DFT results

tetragonal CoCrRh2 [I4/mmm, No. 139] | r2SCAN meta-GGA | interband ε_2 at 3 eV: 19 | interband ε_2 at 5 eV: 6.0
ScCo2NiC [P4/mmm] | r2SCAN meta-GGA | free-carrier plasma energy without interband screening: 3.19 eV | smallest principal Drude plasma energy ħω_p: 3.02 eV | first (lowest) plasmon energy: 15.87 eV | solar absorptance at zero transmittance: 53 % | visible light transmittance of a 10 nm film: 27 % | width of the photon-energy range with hyperbolic dispersion: 0.00 eV